DFT-HSE06 run on rutile TiO2 in P42/mnm, interstitial H next to interstitial H, charge +1, spin 1/2, about C1 symmetry, nucleus: Ti with 6 O at 1.87 to 2.03 Å, 2.87 Å from the atom with the most spin (remark: hardly checked against measurements for such a metal; this charge is never the stable one; the orbital term is left out, and may be large) finished: axial ⁴⁷Ti hyperfine coupling b (A∥ = a + 2b) = -1.03 MHz